DFT results

HSE06 gives orthorhombic Cs4Ag2TaVS8 in F222, no. 22 a theoretical band gap of 2.53 eV.
r²SCANh predicts that orthorhombic BaPoO3 in Imma, no. 74 has a theoretical band gap of 0.41 eV.
r2SCAN predicts that orthorhombic NbMoSn2 in Cmmm, no. 65 has a volume of 22.2 Å³/atom.
r2SCAN predicts that tetragonal Sr2MgMn2P2O2 in I-4m2, no. 119 has a density of 4.29 g/cm³, an energy above competing phases of 196 meV/atom, a cohesive energy of 4.38 eV/atom and a states at Fermi level of 0.16 per eV per atom.
r²SCAN+U predicts that tetragonal Mn2MoO5 in I4_1/amd, no. 141 has an energy of formation of -1.95 eV/atom.
r2SCAN gives Co3CuAl4 in Im-3m a volume of 11.8 Å³/atom.
r²SCAN+U gives Li2CuFeO4 in I-4m2 a density of 4.74 g/cm³ and an energy above competing phases of 17 meV/atom.
r²SCAN+U gives monoclinic MgMo4O8 in C2, no. 5 a volume of 13.1 Å³/atom.
r2SCAN predicts that YNi2C2 in Pm (remark: the magnetic order is undecided) has a largest atomic moment of 0.89 μB, a magnetisation of 0.11 T, a size of the spin polarisation at Fermi level of 27 % and a lead of parallel spins over the best other order of 0.0 meV per magnetic atom.
r²SCAN+U+rVV10 gives monoclinic NiIrCl5 in C2/m, no. 12 (remark: the magnetic order is undecided) a net moment of 0.29 μB/atom.
r²SCAN+rVV10 gives orthorhombic YBiHfO5 in Pna2_1, no. 33 a net moment of 0.00 μB/atom.
r²SCAN+rVV10 predicts that monoclinic ordered Ta0.5Nb0.5Sb in P2_1/m, no. 11 has a theoretical band gap of 0.00 eV.